When Au3In in P63/mmc is calculated with LDA, the density of states within about 0.2 eV of the Fermi level is 0.343 states/eV per atom.

When Nb4TiTaSi4 in P4/m (under biaxial strain of -0.5% in the (001) plane) is calculated with PBEsol, the density of states within about 0.2 eV of the Fermi level is 0.546 states/eV per atom, the energy relative to the unstrained cell is 0.907 meV/atom and the mean in-plane stress, positive in tension is -1.951 GPa.

When RuHf2Si2 in Immm is calculated with r2SCAN, the density of states within about 0.2 eV of the Fermi level is 0.450 states/eV per atom.

We ran PBEsol on MnNiCu2 in I4/mmm (on the lattice of MnPtCu2) and found that its density of states within about 0.2 eV of the Fermi level is 0.479 states/eV per atom, its mean Fermi velocity is 4.938 10⁵ m/s, its spin polarisation near the Fermi level is -23.36 % and its largest spin moment on one atom is 3.676 μB.